Calculated properties

r²SCAN predicts that B6P5As in Cm, #8 (+3.38% shear strain between [001] and [010]) has a hole mass (harmonic mean over directions) of 0.263 m_e, an energy relative to the unstrained cell of 7.374 meV/atom and a shear stress of 5.840 GPa.
GGA-PBEsol predicts that NaSbV4O12 in P-1, #2 (+3% biaxial strain in the (001) plane) (remark: doubtful) has a hole mass (harmonic mean over directions) of 5.011 m_e.
DFT-LDA predicts that RbYO2 in R-3m, #166 (+2.25% shear strain between [11-20] and [1-100]) (remark: doubtful) has a hole mass (harmonic mean over directions) of 1.007 m_e.
GGA-PBEsol gives Be2Zn5Se2Te5 in R3m, #160 a hole mass (harmonic mean over directions) of 0.267 m_e.
GGA-PBEsol gives Ga2AlP3 in Cm, #8 (+2% biaxial strain in the (010) plane) a hole mass (harmonic mean over directions) of 0.284 m_e, an energy relative to the unstrained cell of 8.749 meV/atom and a mean in-plane stress, positive in tension of 3.503 GPa.
When TiO2 (anatase, I41/amd) is measured, the hole mass is 0.8 m_e (298 K). GFN1-xTB (tight binding) predicts that brookite TiO2 in Pbca, #61 has a hole mass (harmonic mean over directions) of 3.041 m_e.
r²SCAN gives Cd4Te3Se in P-43m, #215 (-0.8% biaxial strain in the (001) plane) a hole mass (harmonic mean over directions) of 0.212 m_e, an energy relative to the unstrained cell of 0.657 meV/atom and a mean in-plane stress, positive in tension of -0.333 GPa.
r²SCAN predicts that Ag2InBS4 in I-4, #82 has a hole mass (harmonic mean over directions) of 0.779 m_e.
GGA-PBEsol gives a sheet of Ge2SeTe a hole mass (harmonic mean over directions) of 0.121 m_e.
mBJ predicts that pyrite-type SiN2 (+2.4% biaxial strain in the (001) plane, other dimensions held) (remark: doubtful) has a hole mass (harmonic mean over directions) of 0.733 m_e.
PBEsol+D3 gives chalcopyrite CuAlTe2 (-0.75% uniaxial strain along [001]) a hole mass (harmonic mean over directions) of 0.251 m_e.
r²SCAN gives Ba6HfTi3O14 in Amm2, #38 (remark: doubtful) a hole mass (harmonic mean over directions) of 1.470 m_e.